formula, space group, case, theory, result
SnSbAs2, R-3m, -, DFT-r2SCAN, formation energy 0.03 eV/atom
Be3SiB2, Ia-3, -, r²SCAN+rVV10, computed least direct gap 0.20 eV
Lu2Fe3Si, P63/mmc, "double counting: fixed, kelvin: 600", "PBEsol+DMFT at 600 K with a fixed double counting, paramagnetic", "paramagnet's gap by DMFT 0.0 eV; mass enhancement by DMFT 3.1; electronic heat capacity coefficient γ by DMFT, per formula unit 138.0 mJ/(mol K²); paramagnet's largest lasting local moment along one axis by DMFT 1.3 μB; largest instantaneous local moment along one axis by DMFT 2.13 μB"
CoAuSe2Br4, "C2, no. 5", -, r²SCAN+rVV10, net magnetic moment 0.00 μB/atom